[MACE-MPA-0 (machine-learned potential)] TaWMo2Se8 [Imm2], point defect In_Mo, 1 of 4 replaced (remark: doubtful: it includes the strain energy of another functional's geometry): substitution energy = 3.59 eV
[PBEsol] Mn4FePtNi4, (110)-oriented slab, thickness t ≈ 9 Å (ordered-cell indices), Cr substitution at the outermost Mn sites: magnetic moment = 2.11 μB/atom